crystal  symmetry  case  theory  remark  result
amorphous InGaZnO4 generated with a cooling rate of 3 K/ps  -  O atom (neighbours Ga at 1.86 Å (which has 4 O), Ga at 1.88 Å (4 O), Ga at 1.88 Å (4 O)), pristine structure from quench run 3  LAK ΔSCF on r2SCAN geometries  not checked against measurements; a learned potential made the glass  core-level O 1s binding-energy shift (relative to its element's mean in the defect-free film) 0.99 eV
gaseous RuH(CH3)(tmm)(CO)2  -  tmm: trimethylenemethane  PBE0-D3(BJ)//ωB97X-D3(BJ)  a species has a lower, rearranged form  energy of the triplet relative to the singlet 12.7 kJ/mol
single copper adatom on W(110) whose surface layer is a quarter Pt  -  -  RPBE  the same calculation in r2SCAN+rVV10 missed its lab check on metal adatoms; the added element's arrangement is assumed  adsorption energy from the free atom (negative if bound) -2.983 eV
single Bi atom adsorbed on the bare Ta-terminated θ-TaN(0001) surface  -  -  rev-vdW-DF2  the same calculation in r2SCAN+rVV10 missed its lab check on metal adatoms  adsorption energy from the free atom (negative if bound) -4.762 eV
wurtzite BeO  P63mc  interstitial W  DFT-HSE06  this charge state isn't settled  distance from the W atom to its nearest neighbour, Be (charge -2) 2.06 Å; distance from the W atom to its nearest neighbour, Be (charge -4) 1.98 Å
breaking of the Si-N bond of the SiN_x model cluster Si(OH)3-NH2 by the HF/H3O⁺ pair in water  -  3 extra explicit H2O, [preassociated etchant] = 1 M, associative mechanism  DLPNO-CCSD(T)/CBS//B3LYP-D4 plus ωB97M-V/SMD solvation  this method missed its lab check; the change with temperature is unreliable; ωB97M-V's Si-N barriers are far below those from measured etch rates  log10 of the Eyring rate per bond in s⁻¹ (80 °C, 1 mol/L of preassociated etchant) 9.5
gallium arsenide  F-43m  C_As at the perfect screw dislocation, Burgers vector 1/2⟨110⟩, line along ⟨110⟩, core structure: glide set, reconstructed with a double period, one defect per 16.0 Å of line  DFT-r2SCAN  this method missed its lab check in Si  binding energy to the dislocation (positive if they attract, Fermi level 0.14 eV above the valence band) 0.26 eV; binding energy to the dislocation (positive if they attract, Fermi level 0.79 eV above the valence band) 0.26 eV
Si36O75H6 model of amorphous SiO2 with a 1:6 OH-to-Si ratio  -  reaction Si-O + H2O → Si-OH + H-O of one molecule with one Si-O bond, one typical bond, r = 1.62 Å, θ(Si–O–Si) = 131°, nearest neighbors of attacked Si: 4 O, of leaving O: 2 Si  r2SCAN on r2SCAN+rVV10 geometries  the same calculation in r2SCAN+rVV10 missed its lab check on reaction energies; the glass is a bond-switching model  reaction energy (from the free gas and the empty glass, negative if favourable) 0.63 eV
Ti substituting for Al at the Σ3 (112)[1-10] symmetric tilt grain boundary in CsCl-type RhAl  -  substituting on the most compressed Al site, one solute atom per 0.87 nm²  DFT-r2SCAN  not checked against measurements  segregation energy from a substitutional site in bulk RhAl (negative if bound) -0.23 eV
molybdenum  Im-3m  interstitial C-C pair, supercell of 108 sites, d(C–C) = 2.86 Å, 2 host neighbors in common, CN(C–Mo) = 6 each  PBEsol on rescaled r2SCAN geometries  not checked against measurements; the interaction reaches far, so further shells and periodic images may matter  binding energy (positive if they attract) 0.374 eV
rhombohedral InGaZnO4 (R3m) with Ti substituting for 11.1% of the Zn (1.4×10²¹ dopants per cm³)  -  non-SOC calculation, crystal with distinct Ga and Zn layers, ordered array of charge-neutral dopants, undoped lattice constants from r2SCAN  HSE06 on r2SCAN geometries  not checked against measurements  shift of the valence band edge on doping (aligned at the host's cores) -0.148 eV; spectral weight kept by the valence band edge 69 %; share of the valence band edge on Ti 0.4 %; spin splitting of the valence band edge (minority minus majority) 0.002 eV; shift of the conduction band edge on doping (aligned at the host's cores) -0.126 eV; spectral weight kept by the conduction band edge 99 %
aqueous equilibrium C4H16N3³⁺ ⇌ C4H15N3²⁺ + H⁺  -  ligand, in any protonation state: diethylenetriamine  r2SCAN-D4/SMD//B3LYP-D4 with 12 explicit outer waters  the method's mean absolute error on like measurements is 2.0 log units  pKa at 25 °C 3.9